Computed values

formula & symmetry & method & electrons per atom (filled shells, Cl 3p) & band centre from the valence band top (filled shells, Cl 3p) [eV] \\
\hline
YbOCl & R$\bar{3}$m, rhombohedral & r2SCAN+rVV10 & 5.3 & -2.17 \\